crystal & space group & functional & result \\
\hline
trigonal Rh$_{2}$PtGa$_{2}$ & P$\bar{3}$m1, #164 & r²SCAN & interband imaginary permittivity ε″ at 3 eV 11; interband imaginary permittivity ε″ at 5 eV 6.7 \\
Sr5Mg4Ag & P4/mmm & r²SCAN & interband imaginary permittivity ε″ at 0.5 eV 69; interband imaginary permittivity ε″ at 0.75 eV 20; interband imaginary permittivity ε″ at 1 eV 11; interband imaginary permittivity ε″ at 1.25 eV 6.3; interband imaginary permittivity ε″ at 1.5 eV 5.9; interband imaginary permittivity ε″ at 2 eV 11 \\
Ti3Pt2Ga & P4/mmm & r²SCAN & interband imaginary permittivity ε″ at 0.5 eV 44; interband imaginary permittivity ε″ at 0.75 eV 29; interband imaginary permittivity ε″ at 1 eV 32; interband imaginary permittivity ε″ at 1.25 eV 36; interband imaginary permittivity ε″ at 1.5 eV 33; interband imaginary permittivity ε″ at 2 eV 25 \\
rhombohedral Sr$_{2}$IrZn & R3m, #160 & r²SCAN+rVV10 & interband imaginary permittivity ε″ at 3 eV 5.5; interband imaginary permittivity ε″ at 5 eV 2.0 \\
tetragonal La$_{3}$Mg$_{2}$Ag & P4/mmm, #123 & r²SCAN & interband imaginary permittivity ε″ at 3 eV 9.3; interband imaginary permittivity ε″ at 5 eV 3.8 \\
tetragonal Y$_{2}$NiPt$_{3}$Ge$_{4}$ & P$\bar{4}$m2, #115 & r²SCAN & interband imaginary permittivity ε″ at 0.5 eV 52; interband imaginary permittivity ε″ at 0.75 eV 31; interband imaginary permittivity ε″ at 1 eV 26; interband imaginary permittivity ε″ at 1.25 eV 20; interband imaginary permittivity ε″ at 1.5 eV 17; interband imaginary permittivity ε″ at 2 eV 13 \\
Ni6RuPt & P4/mmm & r²SCAN & interband imaginary permittivity ε″ at 3 eV 13; interband imaginary permittivity ε″ at 5 eV 5.2 \\
hexagonal CaPtP & P$\bar{6}$m2, #187 & r²SCAN & interband imaginary permittivity ε″ at 3 eV 4.4; interband imaginary permittivity ε″ at 5 eV 6.8 \\